Calculated properties

[rev-vdW-DF2] Q³ α-cristobalite SiO2(101) surface (4.9 SiOH nm⁻²), band of the Si-O stretch of O bonded to Hf and Si (mixed with the Hf-O stretch of O bonded to Hf and Si; one mode per cell) at the reacting site before the step O-HfI3* + H2S → O-HfI2(SH)* + HI (earlier: HfI4 binds at O-H and loses I as HI), 1.6 nm² per periodic cell (remark: such values missed their lab check in r2SCAN+rVV10): vibrational frequency in the harmonic approximation = 988 cm⁻¹
[r2SCAN meta-GGA] hexagonal La2O3, (Al_La–F_O) defect complex, charge +1, at a 6-fold site of O, Cs symmetry, local vibrational mode: the highest of 4, mainly a stretch of O-Al (remark: its lab check passed, but had no case like this): vibrational frequency in the harmonic approximation = 672 cm⁻¹, harmonic mode frequency ω (70-site supercell, Brillouin zone sampled at one point) = 675 cm⁻¹, harmonic LVM frequency with one ¹⁶O located 1.80 Å from the defect Al replaced by ¹⁸O = 666 cm⁻¹
[rev-vdW-DF2] Si(100)-(2×1), with one H on each dimer atom, band of the rock of CH3 bonded to N (the 2nd highest in wavenumber of 3 such; one mode per cell) at the reacting site after the step Si-H* + Mo(NtBu)2(NMe2)2 → Si-Mo(NtBu)2(NMe2)* + HNMe2, 1.2 nm² cell (remark: the product may have lower forms): vibrational frequency in the harmonic approximation = 1102 cm⁻¹
[RPBE at r2SCAN's lattice] wurtzite AlN (P63mc), Y on Al's site next to interstitial N, charge -1, Cs symmetry, local vibrational mode: the highest of 2: vibrational frequency in the harmonic approximation = 1112 cm⁻¹
[HSE06 at r2SCAN's lattice] ZB InP, point defect Si_In, charge +1, Td symmetry, local vibrational mode: the highest of 2 found about its light atoms, 3-fold degenerate (remark: further local modes may be missing): harmonic mode frequency ω (64-site supercell, Brillouin zone sampled at one point) = 419 cm⁻¹
[DFT (PBEsol)] GaAs(110), with one OH on each top Ga and one H on each top As, band of the umbrella of CH3 bonded to Si (3 modes per cell) at the reacting site after the step O-H* + SiMe3(NMe2) → O-SiMe3* + HNMe2, 1.4 nm² cell (remark: the product may have lower forms): harmonic freq. (intensity-weighted avg.) = 1197 cm⁻¹
[DFT (PBEsol)] Ru(0001), with a quarter layer of O in hcp hollows (2×2), band of the skeletal bend at N bonded to two C and two Ru (mixed with the antisymmetric Ru-N stretch of N bonded to two C and two Ru; the 2nd highest in wavenumber of 3 such; one mode per cell) at the reacting site after the step Ti(NMe2)4 → Ti(NMe2)3* + NMe2*, 1.0 nm² cell (remark: such values missed their lab check in r2SCAN+rVV10; the product may have lower forms): vibrational frequency in the harmonic approximation = 439 cm⁻¹
[r2SCAN meta-GGA] m-ZrO2, (N_O–N_O) defect complex, charge +1, at a 3-fold site of O, C1 symmetry, local vibrational mode: the only one, mainly a stretch of N-N (remark: its lab check passed, but had no case like this): vibrational frequency in the harmonic approximation = 1140 cm⁻¹, harmonic frequency with ¹⁵N substituted for ¹⁴N at both N atoms of the defect = 1101 cm⁻¹
[RPBE at r2SCAN's lattice] 4H-SiC (P6_3mc, No. 186), (B_Si–O_i) defect complex, 4H polytype, charge 0, C1 but nearly Cs symmetry, local vibrational mode: the highest of 3, shared by the defect's O and B: vibrational frequency in the harmonic approximation = 1189 cm⁻¹
[DFT (PBEsol)] Ir(111) with fcc-site O at one-quarter-monolayer coverage in a (2×2) arrangement, band of the bend of OH bonded to two Ir (mixed with the bend of CH bonded to two C and Ru; the higher in wavenumber of 2 such; one mode per cell) at the reacting site after the step RuCp2 → C10H9Ru* + H* (RuCp2 dissociates at a C-H bond of a ring), 1.0 nm² per periodic cell (remark: such values missed their lab check in r2SCAN+rVV10; the product may have lower forms): vibrational frequency in the harmonic approximation = 861 cm⁻¹
[rev-vdW-DF2] surface-hydroxylated α-Al2O3(0001) with bridge-bonded OH at an areal density of 15.3 nm⁻², band of the Hf-O stretch of O bonded to two Al and Hf (mixed with the Al-O stretch of O bonded to two Al and Hf; one mode per cell) at the reacting site after the step O-HfCl3* + H2O → O-HfCl2(OH)* + HCl (earlier: HfCl4 binds at O-H and loses Cl as HCl), 1.4 nm² per periodic cell (remark: such values missed their lab check in r2SCAN+rVV10; the product may have lower forms): vibrational frequency in the harmonic approximation = 748 cm⁻¹
[HSE06 at r2SCAN's lattice] zinc-blende Si0.5Ge0.5, (P_Ge–F_i) defect complex, an ordered alloy, charge 0, C3v symmetry, local vibrational mode: the highest of 5, mainly a stretch of Si-F: harmonic mode frequency ω (64-site supercell, Brillouin zone sampled at one point) = 492 cm⁻¹